aqueous cleavage of the Hf-O bond of Hf(OH)3-OZr(OH)3 (a cluster model of doped or mixed HfO2) by acid hydrolysis with H3O⁺, 3 additional explicit water molecules, 1 M etchant, hydrolysis
functional: LC-ωPBE-D3(BJ)/SMD//B3LYP-D4
remark: this method missed its lab check; a lower path may exist; the metal has fewer neighbors than in many solids, so may react far more easily than its film; the metal may hold too few waters; ωB97M-V's barriers on metals are below measured ones; forms with a further bridge, which can be much lower, were left out
common logarithm of the transition-state theory (TST) rate per bond per second in 1 molar etchant at 25 °C: 1.3

In-Ga-O in the amorphous phase (In:Ga at. ratio 1:5), O atom (bonded to 3 Ga; to 4 Ga without the defect; 2.92 Å from the defect) at an O vacancy (charge 0; the missing O was bonded to 3 Ga; nearest metals Ga at 1.4 Å, Ga at 1.7 Å, Ga at 2.1 Å, Ga at 3.1 Å and Ga at 3.6 Å)
functional: HSE06 on r2SCAN geometries
remark: such values missed their lab check; a learned potential made the glass
¹⁷O NMR quadrupolar coupling parameter C_Q: 5.33 MHz

Si2N2O [Cmc21, no. 36], N-site C adjacent to an O-on-N antisite (C_N–O_N), charge +1, spin 1/2, about C1 symmetry, nucleus: O with 2 Si at 1.61 to 1.63 Å, 2.76 Å from the atom with the most spin
functional: r2SCAN on HSE06 geometries
remark: in a test radical the isotropic part was over 25% off the all-electron value
isotropic part of the ¹⁷O hyperfine tensor: -19.3 MHz
A_dip(¹⁷O) (A∥ = A_iso + 2A_dip): -3.75 MHz

oxygen interstitial (O_i) in a-In-Ga-Zn-O with In:Ga:Zn = 1:4:1, at a site where it sits at charge 0 as a peroxide ion, one O bonded to Ga at 1.92 and 1.95 Å, the other O to Ga at 2.03 Å and Zn at 2.06 Å, EF at the CBM, referenced to ½O2
functional: DFT-HSE06
remark: a learned potential made the glass; not checked against measurements, and a related check on crystals missed; one site in one model; includes a lasting rearrangement of the glass
formation energy at charge -2: -1.64 eV

AuAl2 [Fm-3m, no. 225], free-standing 0.5 nm thick (100) film, 3-atomic-layer slab with two Al-terminated surfaces
functional: RPBE on rescaled r2SCAN geometries
remark: this method missed its lab check on elements' work functions
work function: 4.16 eV

single Al adatom at a triangular-microfacet step edge (B step) on the (0001) face of Os
functional: DFT-PBEsol
remark: the same calculation in r2SCAN+rVV10 missed its lab check on metal adatoms
Ead at the lower side of the step edge (isolated-atom reference, negative = stable): -5.224 eV

otherwise hydrogen-covered diamond (110) surface, reaction BH2* → BH* + H* (decomposition of an adsorbed fragment; the group's H moves to a surface C atom that is bonded to its site) at two bonded surface atoms (C-BH2 and bare C), 1.07 nm² supercell
functional: r2SCAN+rVV10
remark: other bonds change too; the surface rearranged as it relaxed
Δμz per cell at the TS relative to the surface before reaction (z along the outward normal): -0.05 e Å

HCHO* → HCO* + H* on Ru(0001) at a MeCp precoverage of 1.9 nm⁻², surface cell area 1.59 nm²
functional: harmonic transition-state theory on RPBE//rev-vdW-DF2
remark: any barrier to entering the layer is left out
log10(sr) at 300 °C, with sr the reactive sticking coefficient without blocking by the layer: -0.1